According to r2SCAN+rVV10, MgNaCsTe2 [C2/m] has an average Bader volume per Cs atom of 43.6 Å3, an average Bader volume per Na atom of 10.1 Å3, an average Bader volume per Mg atom of 7.9 Å3 and an average Bader volume per Te atom of 63.2 Å3.
According to r²SCAN, filled skutterudite Fe4TbP12 has a ΔH_f of -0.5 eV atom⁻¹.
At the r²SCAN level, ZrNbB2 [Amm2] shows a NN B–B separation of 1.86 angstrom, a minimum Nb–B interatomic distance of 2.41 angstrom and a minimum Zr–B interatomic distance of 2.51 angstrom.
At the r²SCAN level, KInSe2O8 [R-3] shows a conduction-band effective mass parallel to the ab plane of 0.50 m0 and an electron m* (∥ c) of 0.72 m0.
At the r2SCAN+rVV10 level, C12H8CuN4O2 [P21] shows an occupation n_2p per N atom of 3.3, a normalized first moment of the occupied N 2p projected density of states about the VBM of -4.94 eV, an occupation n_1s per H atom of 0.7 and a normalized first moment of the occupied H 1s projected density of states about the VBM of -6.49 eV.
According to r2SCAN+U, WCrGaO6 [P42nm] has a shear modulus of elasticity of 114 GPa, a Young's modulus E of 293 GPa, a Poisson ratio of 0.29, a ρ_calc of 7.14 g/cm³, a modulus of hydrostatic compression of 229 GPa and an elastic anisotropy index Aᵁ of 1.4.
According to HSE, Ag3ZrCl2F6 [C2/m] has a magnitude of the largest Ag magnetic moment within atomic spheres of 0.37 μB and a magnitude of the largest Cl magnetic moment within atomic spheres of 0.13 μB.
According to r2SCAN+rVV10, the 237Np Mössbauer resonance in Np2KSe6 [Immm] has a Np IS vs. NpAl2 of 16 mm/s.
According to r2SCAN+rVV10, C10H40Mn2N10S6Sn2 [P-1] has an energy above the ground-state hull of 64 meV per atom, a cohesive energy per atom of 3.88 eV atom⁻¹, a ρ_calc of 1.92 g/cm³ and a formation energy with SOC of -0.299 eV atom⁻¹.
According to r²SCAN, Y12Co6Si [Im-3] (remark: metallic, and in good metals electrons carry most of the heat) has a ratio of bulk to shear moduli (K/G) of 1.68, a longitudinal speed of sound of 4.36 km s⁻¹, a shear-wave speed c_s of 2.51 km s⁻¹, an average speed of sound of 2.79 km s⁻¹, a Debye temperature of 290 K and a lower limit of lattice thermal conductivity of 0.63 W m⁻¹ K⁻¹.
At the r²SCAN level, Co2CsS2 [I4/mmm] shows a magnetic moment per atom of 0.0 Bohr magnetons per atom.
At the r²SCAN level, Al2GaP3 [Cc] shows a VB1–VB2 splitting of 0.00 eV.
According to r²SCAN, BiAu2Pd9 [P4/mmm] has a minimum Pd–Au interatomic distance of 2.78 angstrom, a NN Pd–Pd separation of 2.79 angstrom and a minimum Pd–Bi interatomic distance of 2.86 angstrom.
According to r²SCAN, AgInZrS4 [Imma] has a second-order elastic constant C44 of 28.8 GPa, a second-order elastic constant C55 of 28.3 GPa and a second-order elastic constant C66 of 10.5 GPa.
At the r²SCAN level, Mg2Pt6B [P4/mmm] shows a shear modulus of elasticity of 58.4 GPa, a Young's modulus E of 160 GPa, a Poisson ratio of 0.37, a ρ_calc of 15.3 g/cm³, a modulus of hydrostatic compression of 197 GPa and an elastic anisotropy index Aᵁ of 1.5.
At the r²SCAN level, MnNbAs [Pnma] shows an average volume per atom of 15 Å3/atom.
At the r²SCAN level, InMgRbF6 [Imma] shows a minimum Mg–F interatomic distance of 1.91 angstrom, a minimum In–F interatomic distance of 2.06 angstrom and a minimum Rb–F interatomic distance of 2.84 angstrom.
At the r2SCAN+rVV10 level, La6GeAs5 [C2/m] shows an occupation n_5d per La atom of 2.0, an occupation n_4f per La atom of 0.1, a mean energy of the filled lanthanum 4f states measured from the Fermi level of -1.02 eV, an occupation n_4s per Ge atom of 1.5, a mean energy of the filled germanium 4s states measured from the Fermi level of -7.01 eV and an occupation n_4p per Ge atom of 3.0.
According to r2SCAN+rVV10, ScTlSe4 [P4/nbm] has an average Bader volume per Tl atom of 30.8 Å3, an average Bader volume per Sc atom of 10.9 Å3 and an average Bader volume per Se atom of 26.7 Å3.
At the r2SCAN+rVV10 shifted to the HSE06 gap level, Cs2SrCd2S4 [C2/m] shows a long-wavelength refractive index of 2.09, an optical dielectric constant of 4.37, a refractive index n (λ = 589 nm) of 2.18, a static electronic birefringence of 0.060, a birefringence Δn at 589 nm of 0.068 and a reciprocal dispersive power of 15.
At the r²SCAN level, Al7Pt4Y3 [C2/m] shows an occupation n_4d per Y atom of 2.1, a mean energy of the filled yttrium 4d states measured from the Fermi level of -2.66 eV, an occupation n_5d per Pt atom of 9.0, a mean energy of the filled platinum 5d states measured from the Fermi level of -4.02 eV, an occupation n_3p per Al atom of 2.2 and a mean energy of the filled aluminum 3p states measured from the Fermi level of -3.44 eV.
At the r2SCAN + SOC level, C4H5BK2O7 [P212121] shows a spin-splitting energy ΔE (VB) of 0.00 meV and an energy separation of the spin-split conduction bands of 0.00 meV.
According to r2SCAN+rVV10, Ag2BaKTe4 [I4mm] has an optical dielectric constant (real part, 633 nm) of 1.6 and an ε_2 at 633 nm of 0.80.
At the HSE level, RbC2N2I3 [Pmmn] shows a theoretical band gap of 4.0 eV.